A neutral Au-site vacancy (site 1 of 2) in gold monoiodide (C2/m, no. 12) (I-rich case, periodic cell with 32 atoms) was studied in rVV10, where its defect formation enthalpy ΔH_f equals -0.41 eV.
Within DFT (LDA), a neutral P-site vacancy (site 5 of 5) in AlIn6P5Sb2 (R3m, no. 160) (supercell size: 42 atoms) (remark: doubtful) is found to have a total magnetic moment per cell of 0.423 Bohr magnetons and a max. atomic spin moment m_s of 0.060 Bohr magnetons.
The (100) surface of Cs2MgCl4 (I4/mmm) (12.6 Å film) was studied in DFT (LDA), where its electron affinity equals 2.07 eV.
The (100) surface of Mg5In (Amm2) (6.5 Å film) was studied in DFT-r2SCAN, where its surface energy equals 0.76 J/m^2.